Calculated properties

When an ordered monolayer of the alkyne C6H10 (R-C≡CH → RCC* + ½ H2, R = butyl) on clean Ta(110) (5.21 molecules per nm², 2 per cell) is calculated with optB88-vdW on rev-vdW-DF2 geometries (remark: not checked against measurements), the reaction energy per molecule (from the uncoated surface and the gas, negative if favourable) is -4.00 eV.
We ran optB86b-vdW on r2SCAN geometries on a lithium interstitial defect (Li_i) in TiSi2 (titanium disilicide) [Cmcm] (remark: not checked against measurements) and found that its solution energy (against bulk Li) is 1.94 eV.
When the homogeneous gas-phase protolytic reaction between RhClF2 and HF producing RhF3 and HCl is calculated with collision-limit rate theory on ωB97M-V//ωB97X-D3(BJ) (remark: this method missed its lab check on rates; no saddle was found, and the real rate may be far lower), the log10 of an upper bound on the reaction probability per collision (100 °C, high-pressure limit) is -11.1, the log10 of an upper bound on the reaction probability per collision (200 °C, high-pressure limit) is -8.7, the log10 of an upper bound on the reaction probability per collision (300 °C, high-pressure limit) is -7.2 and the log10 of an upper bound on the reaction probability per collision (400 °C, high-pressure limit) is -6.1.
When the band of the bend of OH bonded to two Hf (the higher in wavenumber of 2 such; 2 modes per cell) at the reacting site before the step O-H* + ZrCl4 → O-ZrCl3* + HCl on hydroxylated m-HfO2(-111) with 2.3 terminal and 2.3 bridging OH groups per nm² (1.3 nm² cell) is calculated with r2SCAN+rVV10 (remark: such values missed their lab check in r2SCAN+rVV10), the harmonic wavenumber of the band's lowest mode is 1079 cm-1 and the harmonic wavenumber of the band's highest mode is 1088 cm-1.
We ran r2SCAN+rVV10 on an unsupported 4-cation-layer slab model of the rutile (P42/mnm) SnO2 (110) surface (2×1 cell, with 1 × (O replaced by 2 F) on each face per 43 Å² cell) (remark: not checked against measurements) and found that its spacing between cation layers 1 and 2 (counted from the surface, mean of both faces) is 3.375 Å and its spacing between cation layers 2 and 3 (counted from the surface, mean of both faces) is 3.359 Å.
When the reaction Cu* + Cl* + CF3COOH(g) → Cu(CF3COO)* + HCl(g) at a top Cu atom (originally bonded to 3 Cl) on CuCl surface with (110) orientation (1.60 nm² cell) is calculated with RPBE//r2SCAN+rVV10 (remark: not checked against measurements; the whole slab distorted, so it may not be the real surface), the reaction energy of the ligand's uptake is 1.01 eV.
When the band of the C-H stretch of CH3 bonded to N (the higher in wavenumber of 2 such; one mode per cell) at the reacting site after the step SiMe3(NMe2) → SiMe3* + NMe2* on uncovered InP(110) (1.5 nm² cell) is calculated with DFT (PBEsol) (remark: the product may have lower forms), the mean length of the stretching bonds is 1.113 Å.
When a Sb atom (in Br2Sb; bonded to 2 Br, and to O of the surface) of the adsorbed product of the step O-H* + SbBr3 → O-SbBr2* + HBr on α-cristobalite SiO2(101) surface with 4.9 single silanol groups per nm² (coverage 0.61 per nm²) is calculated with r2SCAN on r2SCAN+rVV10 geometries (remark: the product may have lower forms), the Bader charge of Sb (ground state) is 1.69 e.
When thermal ALD of MoSi2 on Si-terminated tetragonal MoSi2(112) from MoI4, then SiH2I2 (doses: 10 Pa for 2 s then 100 Pa for 10 s, with 5 s purges) is calculated with a mean-field microkinetic model on RPBE//rev-vdW-DF2 (worse than guessing on published processes) (remark: this model missed its lab check; growth from the precursor alone may be false; some by-products' volatility is assumed; saturation is unsure, as dense layers rebuild the surface; no growth of MoSi2; that may be false, as this functional puts deposition too far uphill), the net Mo growth per cycle (200 °C) is 0.0054 atoms/nm².
We ran ωB97M-V/SMD//B3LYP-D4 on the aqueous reaction Si(OH)3-NHSi(OH)3 + H2F3⁻ (Si–N scission, SiN_x cluster model) (3 further explicit waters, etchant at 1 mol/L, associative path) (remark: this method missed its lab check; ωB97M-V's Si-N barriers are far below those from measured etch rates) and found that its Gibbs energy barrier at 25 °C (largest rise from the reactants or any minimum reached first) is 37.4 kJ/mol, its log10 of the Eyring rate per bond in s⁻¹ (25 °C, 1 mol/L of etchant) is 6.2 and its log10 of the second-order Eyring rate constant per bond in L mol⁻¹ s⁻¹ (25 °C, dilute limit) is 6.2.
We ran r2SCAN+rVV10 on a single Al adatom on the Al_0.75Mo_0.25 surface alloy on Al(111) (alloyed in the top layer only) (remark: this method missed its lab check on metal adatoms; the slab's magnetism may be an artefact; the added element's arrangement is assumed) and found that its adsorption energy from the free atom (negative if bound) is -2.905 eV.
When O interstitial in amorphous In-Ga-Zn-O (In:Ga:Zn = 5:1:6) (charge -2, as an oxide ion, with O bonded to Zn at 1.96 Å, In at 2.04 Å, Zn at 2.07 Å) is calculated with r2SCAN meta-GGA (remark: a learned potential made the glass), the highest harmonic wavenumber of the defect's atoms, with the host held is 506 cm-1 and the Bader charge of that O is -1.25 e.
When an extra La atom in low-density amorphous SiO2 (charge 0, mean over cells' lowest sites) is calculated with r2SCAN meta-GGA (remark: the glass is a bond-switching model), the Bader charge of La is 2.12 e and the net spin moment is 1 μB.
We ran r2SCAN+rVV10 on a 8-cation-layer (11-20) free-standing slab of La2O3 in the hexagonal P-3m1 phase (indexed on a 3.9 × 3.9 × 6.1 Å cell, with 4 H2O taken up on each face per 41 Å² cell) (remark: this method missed its lab check) and found that its surface energy (mean of both faces, relative to the crystal and free H2O at 0 K) is -0.8 J/m2 and its energy change from the bare film (per H2O taken up, negative if favorable) is -1.361 eV.
When a single oxygen vacancy near the interface between (100)-oriented orthorhombic HfO2 and the amorphous Al2O3 beneath it (5.9 Å into the orthorhombic HfO2 from interface 1, at a site bonded to 3 Hf, Fermi level at the VBM of orthorhombic HfO2, against O2 molecules) is calculated with HSE06 hybrid DFT (remark: one site in one model; not checked against measurements), the formation energy (charge +1) is 2.34 eV, the formation energy (charge 0) is 6.49 eV, the formation energy (charge -1) is 11.79 eV and the formation energy (charge -2) is 16.93 eV.
When an N atom (bonded to 5 Ti at 2.04 to 2.08 Å; 2.2 Å from the defect's centre; 4.2 Å into the electrode from the electrode's other outer plane) at a Ti vacancy (4.2 Å into the electrode from the electrode's outer plane) in a stack of metal-insulator-metal stack of monoclinic (010) HfO2 with (001) TiN electrodes is calculated with r2SCAN ΔSCF (remark: atoms' shifts narrowly missed their lab check; one small model of the interface; the stack has a lower, rebuilt form), the core-level N 1s binding energy (from the Fermi level, calibrated to one measured line) is 396.53 eV and the core-level N 1s binding-energy shift (relative to the mean line inside the electrode without the defect) is -0.50 eV.
When a Ga atom (bonded to 4 O; 3.08 Å from the defect) at an O vacancy holding two H (charge +2; as one H on metal and a hydroxyl; the missing O was bonded to 3 Ga; nearest metals Ga at 1.9 Å, Ga at 2.0 Å, Ga at 2.1 Å, Zn at 3.0 Å and Ga at 3.1 Å) in amorphous gallium zinc oxide with an atomic Ga:Zn ratio of 5:1 is calculated with r2SCAN meta-GGA (remark: not checked against measurements; a learned potential made the glass; without the cell's charged background, about 0.2 eV higher per unit of positive charge; with the core hole its sign may differ), the initial-state Ga 1s binding-energy shift (relative to its element's mean in the defect-free film) is 0.23 eV and the initial-state Ga 1s binding-energy shift (relative to the same atom without the defect) is 0.08 eV.
We ran r2SCAN meta-GGA on crystalline BAs (F-43m) containing 3.12 Mg_B impurities per hundred B sites (1.1×10²¹ cm⁻³) (periodic array of neutral dopants, at the undoped r2SCAN lattice) (remark: not checked against measurements) and found that its change from spin-orbit coupling in the Fermi level's depth in the band (undoped host with as many holes in rigid bands) is 0.064 eV.
We ran rev-vdW-DF2 on an ordered monolayer of the thiol C11H24OS (R-SH → RS* + ½ H2, R = 11-hydroxyundecyl) on clean Ag(111) (remark: not checked against measurements; without the metal adatoms that real thiolates bind; a small difference, which magnifies errors) and found that its reaction energy per added molecule (on going from 3.97 to 4.63 per nm², negative if favourable) is -1.8 eV and its reaction energy per added molecule (on going from 4.63 to 5.56 per nm², negative if favourable) is -1.6 eV.
When the aqueous cleavage of the Si-N bond of Si(NH2)F2-N(SiH3)2 (a cluster model of silicon nitride) by two HF (3 further explicit waters, etchant at 1 mol/L, its parts already together, an alternative to the lowest path found, associative path) is calculated with r2SCAN-D4/SMD//B3LYP-D4 (remark: this method missed its lab check; rough, as a constrained structure stands in for a saddle; ωB97M-V's Si-N barriers are far below those from measured etch rates), the Gibbs energy barrier at 25 °C (largest rise from the reactants or any minimum reached first) is 36.4 kJ/mol.
We ran HSE06 hybrid DFT on a dangling bond of N3≡Ga• type near the SiO2 interface with both polar faces of Al0.25Ga0.75N (0.6 Å into the Al0.25Ga0.75N from interface 1, the metal face, (0001), of Al0.25Ga0.75N against SiO2, total charge 0, reaction: among the atoms of Ga-H + H′2, a step that breaks Ga-H and H-H and forms Ga-O and H-H) (remark: one path at one site in one model; the H2 is bound to the site; not checked against measurements) and found that its energy of the initial state relative to the neutral passivated site alone and H2 in the gas is -0.26 eV.
When thermal ALD of CuAl2 on Al/Cu-terminated θ-CuAl2(101) from Cu(acac)2, then Al(CH3)3 (doses: 10 Pa for 2 s then 100 Pa for 10 s, with 5 s purges, acac: acetylacetonate) is calculated with a mean-field microkinetic model on RPBE//rev-vdW-DF2 (worse than guessing on published processes) (remark: this model missed its lab check; growth from the precursor alone may be false; the precursor already loosens a ligand as it lands; the model has no sink for the precursor's carbon, so any that stays limits growth; saturation is unsure, as dense layers rebuild the surface; growth, off the film's composition, with solid C favoured; the co-reactant alone keeps depositing its own metal; not yet steady), the net Al growth per cycle (400 °C) is 25 atoms/nm² and the net Cu growth per cycle (400 °C) is 0.54 atoms/nm².
We ran r2SCAN+rVV10 on the reaction Sn-O + H2O → Sn-OH + H-O of one molecule with one Sn-O bond in ZnSnO3 with an amorphous structure (at one 2.29 Å bond picked for a low product, with the attacked Sn bonded to 6 O, and the leaving O to 2 Zn and 2 Sn at angles of 97°, 102° and 133° to the bond, at the transition state) (remark: a learned potential made the glass; other bonds change too; the attacked bond doesn't fully break) and found that its Bader charge of the attacked Sn is 2.56 e, its Bader charge of the leaving O is -1.30 e, its Bader charge of the molecule's O is -1.31 e and its Bader charge of the transferred H is 0.59 e.
We ran r2SCAN meta-GGA on an O atom (bonded to 1 In, 1 Ga and 1 Zn; to 2 In, 1 Ga and 1 Zn without the defect; 3.43 Å from the defect) at an O vacancy with one H 4.4 Å away (charge -1; as H on metal; the missing O was bonded to 3 In; the metals nearest to the vacant site are In at 1.5 Å, In at 2.2 Å, Ga at 2.5 Å, In at 2.7 Å and In at 3.5 Å) in amorphous indium gallium zinc oxide with an atomic ratio of In:Ga:Zn = 3:1:2 (remark: not checked against measurements; a learned potential made the glass; it may ionize in a larger cell; metals trap two of the electrons, and in HSE06 such forms are almost never as stable as charge +1; includes a lasting rearrangement of the glass; without the cell's charged background, about 0.2 eV higher per unit of positive charge; with the core hole its sign may differ) and found that its initial-state O 1s binding-energy shift (relative to its element's mean in the defect-free film) is 0.12 eV and its initial-state O 1s binding-energy shift (relative to the same atom without the defect) is -0.40 eV.